Simulation summary

rVV10 predicts that B₂NAs (space group C2/m) (-1% biaxial strain parallel to (001)) has a maximum first-shell N–neighbour separation r_max of 1.525 Å and an ε_zz (z normal to the (001) plane) of 0.282 %.

PBE gives ordered Sn₁.₅Ge₀.₅SiN₄ (space group Pm) (+2% biaxial strain parallel to (100)) a maximum first-shell N–neighbour separation r_max of 2.098 Å and an ε_zz (z normal to the (100) plane) of -1.539 %.